DFT results

We ran r2SCAN+rVV10 on amorphous B/Ge-doped SiO2 (15 cation % B and 5 cation % Ge) (remark: a learned potential made the glass) and found that its dens. is 2.252 g cm⁻³, its modulus of elasticity in tension is 55.9 GPa, its mean cation coordination number is 3.85, its bond length (mean) is 1.597 Å and its formation energy is -2.84 eV per atom.